Calculated properties

| Formula | Symmetry | Case | Method | Remark | Result | lab value |
|---|---|---|---|---|---|---|
| strontianite (SrCO3) | Pnma | - | DFT (PBEsol) | doubtful | hole mass (harmonic mean over directions) 1.897 m_e | - |
| ordered Cd0.2Zn0.8S | P3m1, no. 156 | +1% isotropic strain within the (0001) plane | DFT (PBEsol) | - | hole mass (harmonic mean over directions) 0.603 m_e; energy relative to the unstrained cell 1.411 meV/atom; mean in-plane stress, positive in tension 1.307 GPa | - |
| CaHI | - | sheet | r2SCAN+D3(BJ)-ATM+SOC | doubtful | hole mass (harmonic mean over directions) 0.978 m_e | - |
| CsHgAs3O6 | R3, no. 146 | - | DFT (PBEsol) | - | hole mass (harmonic mean over directions) 0.926 m_e | - |
| 15R-SiC | - | -0.5% [0001] uniaxial strain | DFT (PBEsol) | - | hole mass (harmonic mean over directions) 0.620 m_e; energy relative to the unstrained cell 0.426 meV/atom; uniaxial stress, positive in tension -2.633 GPa | unstrained SiC (α, hexagonal, P63mc): hole mass = 1 m_e |
| CdSn2O3 | C2/m, no. 12 | -1.2% [010] uniaxial strain | DFT (PBE) | - | hole mass (harmonic mean over directions) 1.991 m_e; energy relative to the unstrained cell 1.121 meV/atom; uniaxial stress, positive in tension -1.595 GPa | - |
| TaNbO5 | P2/m, no. 10 | (001)-plane biaxial strain: +2.4%, cell clamped out of plane | r2SCAN meta-GGA | doubtful | hole mass (harmonic mean over directions) 5.022 m_e | - |
| BiIn3O6 | R3, no. 146 | -1.2% isotropic strain within the (11-20) plane | DFT (PBE) | doubtful | hole mass (harmonic mean over directions) 2.429 m_e | - |